Computed values

Q: What does rev-vdW-DF2 give for CH3CH2CHC* on TiSi2(131) (C54 phase, Si/Ti termination, cell with a < b < c)?
A: The shortest bond from adsorbate C to surface Si is 1.90 Å, the shortest bond from adsorbate C to surface Ti is 2.23 Å, the shortest bond from adsorbate H to surface Ti is 2.14 Å and the longest C-C bond length within the adsorbate is 1.54 Å.

Task: estimate the rev-vdW-DF2 result for adsorbed CH3CH(CH3)NCCH2 on Si-terminated CoSi2(111).
Answer: shortest bond from adsorbate C to surface Si 2.00 Å, shortest bond from adsorbate C to surface Co 1.91 Å, shortest bond from adsorbate N to surface Si 1.83 Å, longest C-C bond length within the adsorbate 1.53 Å and longest C-N bond length within the adsorbate 1.48 Å

Task: estimate the rev-vdW-DF2 result for C2 adsorbed on Ni/Si-terminated NiSi(010) (axes b < a < c) (remark: the surface itself rearranges).
Answer: shortest bond from adsorbate C to surface Si 1.84 Å, shortest bond from adsorbate C to surface Ni 2.00 Å and C-C bond length within the adsorbate 1.31 Å

Q: What does rev-vdW-DF2 give for CH2NH on Si-terminated tetragonal MoSi2(112)?
A: The shortest bond from adsorbate C to surface Si is 1.93 Å, the shortest bond from adsorbate N to surface Si is 1.75 Å, the C-H bond length within the adsorbate is 1.10 Å, the C-N bond length within the adsorbate is 1.47 Å and the N-H bond length within the adsorbate is 1.02 Å.

Task: estimate the rev-vdW-DF2 result for adsorbed CH2CN on Si-terminated NiSi2(111).
Answer: shortest bond from adsorbate C to surface Si 2.06 Å, shortest bond from adsorbate N to surface Si 1.97 Å, C-H bond length within the adsorbate 1.10 Å, C-C bond length within the adsorbate 1.41 Å and C-N bond length within the adsorbate 1.18 Å